PBEsol predicts that a (001) surface slab of zirconium carbide (ca. 9 Å thick, outermost zirconium exchanged for molybdenum) has a WF of 4.21 eV.
PET-OMAD-S (machine-learned potential) gives a neutral selenium vacancy (V_Se) (site 1 of 2) in Cu₂Ga₂SSe₃ (#5) (supercell size: 32 atoms, reference: pure elements) an E_form of 2.38 eV.
revTPSS predicts that a 2D sheet of MgSn₅O₆ (#6) (1-layer) (remark: doubtful) has a valence band maximum below the vacuum level of 5.06 eV.
PBE predicts that a (010)-oriented surface of GaAlSb₂ (#26) (film thickness 15.2 Å) has a calculated bandgap of 0.62 eV.
r2SCAN+rVV10 predicts that Sn₅Ge₁₁ (#6) has an E_f of 0.08 eV atom⁻¹.
PBE gives a (112̄0)-oriented surface of HfWN₂ (#187) (film thickness 8.8 Å) a specific surface energy of 2.30 J/m2.
HSE06@PBE predicts that HfGe₂SiO₈ (#65) has a calculated largest energy gap near the Fermi level of 4.162 eV and a calculated E_gap (HOMO-LUMO) of 4.162 eV.
rev-vdW-DF2 predicts that a 2D sheet of α-tin monoxide (2 layers thick) has a cleaving energy of 0.42 J/m2.